{"formula": "BaW₆O₁₂", "sg": "R3̄", "case": "temperature: 300, grain: 50", "xc": "r2SCAN", "lattice thermal conductivity along the most conductive direction at room temperature (BTE, r2SCAN) [W m-1 K-1]": 5.49, "average lattice thermal conductivity κ_L at room temperature without isotope scattering (Boltzmann transport equation, r2SCAN) [W m-1 K-1]": 4.36, "fractional four-phonon contribution to the inverse lifetime of heat-carrying phonons at room temperature from Boltzmann transport theory at the r2SCAN level [%]": 6.2, "cutoff MFP giving half of the total lattice thermal conductivity at room temperature by the BTE with the r2SCAN meta-GGA [nm]": 53.1, "lattice thermal conductivity along the a axis at room temperature from the Boltzmann transport equation with r2SCAN [W m-1 K-1]": 3.76, "phonon thermal conductivity along b at room temperature from r²SCAN Boltzmann transport calculations [W m-1 K-1]": 3.76}
{"formula": "HgTiSe₂", "sg": "P3̄m1", "xc": "r²SCAN+rVV10", "incompressibility [GPa]": 29}
{"formula": "D019 WIr₃", "case": "spin-orbit: if heavy", "xc": "the bands' velocities (r²SCAN, with PBEsol's spin-orbit correction)", "r²SCAN intraband plasma frequency with spin-orbit coupling correction, if any [eV]": 4.57}
{"formula": "Sc3IrC4", "sg": "Immm", "xc": "r2SCAN", "ΔE_f [eV atom⁻¹]": -0.62}
{"formula": "CoOs₂As₆", "sg": "P1̄", "xc": "HSE06", "computed lowest direct bandgap [eV]": 1.30}
{"formula": "CdGa2GeAs4", "sg": "Pmn21", "xc": "r²SCAN+rVV10", "density ρ [g/cm^3]": 5.47, "energy above the lowest-energy combination of other phases [meV per atom]": 17, "cohesive energy per atom [eV atom⁻¹]": 3.23}
{"formula": "YIn₁₁N₁₂", "sg": "Pmc2₁", "xc": "r²SCAN+rVV10", "density ρ [g/cm^3]": 6.72, "energy above the lowest-energy combination of other phases [meV per atom]": 25, "cohesive energy per atom [eV atom⁻¹]": 4.07}
{"formula": "Sr2PrY2As4Br", "sg": "R-3m", "xc": "r²SCAN+rVV10", "remark": "4f moments left out", "net magnetization [μB/atom]": 0.00}